| crystal | space group | case | functional | remark | result |
|---|---|---|---|---|---|
| CH3N(CH2)CH2CH2N adsorbate on Ni2Al3(10-11), Al-terminated | - | - | r2SCAN+rVV10//rev-vdW-DF2 | the same calculation in rev-vdW-DF2 missed its lab check | reaction energy to form it from the gases CH4, NH3 and H2 1.97 eV |
| atomic H adsorbed on Si-terminated tetragonal MoSi2(112) precovered with 3.6 (Cp) per nm² | - | A = 1.65 nm² | rev-vdW-DF2 | this method missed its lab check on clean surfaces; the search may have missed a lower arrangement of the layer | energy of formation from H2(g) -0.22 eV |
| HfSiO4 | I4_1/amd | Au substituting for Si (AuSi) | G₀W₀@r2SCAN + r2SCAN relaxation energies | spin-orbit coupling matters here, and is left out; less sure for a partly filled d or f shell; the host's gap may be too narrow; not converged with the cell's size; not checked against measurements | (0/1+) level relative to the valence band maximum 1.59 eV; (1-/0) level relative to the valence band maximum 2.49 eV; (2-/1-) level relative to the valence band maximum 3.86 eV; (3-/2-) level relative to the valence band maximum 4.57 eV |
| amorphous In-Ga oxide (In:Ga = 1:1) | - | In atom (bonded to 5 O; 3.98 Å from the defect) at an O vacancy with one H 3.2 Å away (charge -1; as H on metal; the missing O was bonded to 3 In and 1 Ga; the metals nearest to the vacant site are Ga at 1.7 Å, In at 1.8 Å, In at 2.5 Å, Ga at 3.6 Å and Ga at 3.7 Å) | HSE06 on r2SCAN geometries | such values missed their lab check, which had only other elements; a learned potential made the glass; metals trap two of the electrons, and in HSE06 such forms are almost never as stable as charge +1 | ¹¹⁵In nuclear quadrupole coupling constant (C_Q) -399 MHz |
| substrate-free TiO2 film (tetragonal rutile, P42/mnm) with (110) orientation and 6 layers of cations | - | (2×1) surface supercell, unpassivated, 2 Y_Ti + 1 V_O per 38 Å², dopants in the top cation layer | one-shot HSE06 on r2SCAN+rVV10 orbitals and geometries | not checked against measurements; includes a lasting rearrangement of the host | solution energy (taking up bixbyite Y2O3 and giving off rutile TiO2) 0.330 eV per Y |
| 4H-SiC | P6_3mc | Sc–C defect pair (ScSi–CSi), 4H polytype, charge 0, spin 1/2, on the hexagonal site of Si and the quasi-cubic site of Si, about Cs symmetry, nucleus: C with 4 Si at 1.88 Å, 2.9 Å from the atom with the most spin, mean of 2 alike | r2SCAN on HSE06 geometries | - | atomic spin population (Voronoi partitioning) 0.048 electrons |
| hydroxylated α-Al2O3(0001) slab bearing 15.3 bridging OH per square nanometer of surface | - | band of the bend of CH bonded to two C (mixed with the C-C stretch of CH bonded to two C; the highest in wavenumber of 9 such; one mode per cell) at the reacting site after the step O-H* + SiPh(OMe)3 → O-SiPh(OMe)2* + MeOH, simulation cell of 1.4 nm² | rev-vdW-DF2 | such values missed their lab check in r2SCAN+rVV10; the product may have lower forms | band position (harmonic approximation) 1473 cm⁻¹ |
| surface-fluorinated bixbyite In2O3(111) (F coverage: 3.4 atoms/nm²) | - | ligand transfer F* + SiBr4 → Br* + SiFBr3, which hands Br to a top In atom (originally bonded to 3 O and 3 F), cell area 1.78 nm² | rev-vdW-DF2//r2SCAN+rVV10 | r2SCAN+rVV10 missed its lab check on barriers; a higher saddle may lie on the way; a lower path may exist; the barrier may be largely the molecule's release from another site | energy of the transition state relative to the isolated reactants 0.35 eV; reverse activation barrier relative to the adsorbed products 1.79 eV |
| H/Si(111) at a coverage of one H on every top-layer Si atom | - | etch step (*Si)3SiBr + HCl(g) → (*Si)2SiBrCl + *SiH (HCl breaking the Si-Si back bond), in-plane cell area of 1.15 nm² | r2SCAN+rVV10 | not checked against measurements; other bonds change too; the product probably lies well above its usual form | product energy minus the sum of the isolated reactant energies 1.34 eV |
| monoclinic HfO2 | - | La–C defect pair (LaHf–CO), lowest-energy configuration for each charge state | HSE | not checked against measurements | lowest of the three principal elastic dipole components, charge -1, Fermi level pinned to the VBM (positive = lattice dilation) 19.6 eV; median eigenvalue of P_ij for q = -1 and E_F = E_v (positive = lattice expansion) 21.6 eV; largest principal elastic dipole component, q = -1, Fermi level referenced to and set at the VBM (positive sign for lattice dilation) 31.0 eV |
| β-Ga2O3 | C2/m | Al on Ga's site next to Mg on Ga's site, charge 0, spin 1/2, on the Ga site with 6 O at a mean 2.00 Å and the Ga site with 6 O at a mean 2.00 Å, about C1 symmetry, nucleus: Mg with 6 O at 1.97 to 2.17 Å, part of the defect, 2.17 Å from the atom with the most spin | DD-PBE0 on HSE06 geometries | the isotropic part lacks core polarization | ²⁵Mg Fermi contact term a_iso 1.77 MHz; anisotropic ²⁵Mg hyperfine coupling constant b (A∥ = a + 2b) -0.27 MHz |
| bare tetragonal SrTiO3(001), SrO-ended | - | ordered monolayer of the phosphonic acid C4H11O3P (R-PO(OH)2 → RPO3H* + H*, R = butyl, H* on a surface anion), areal density 3.3 nm⁻², 1-molecule supercell | rev-vdW-DF2 | this kind of calculation missed its lab check; such tilts were far too large; protons moved, so the layer isn't quite the equation's product | tilt angle of the tails relative to the surface normal 80 ° |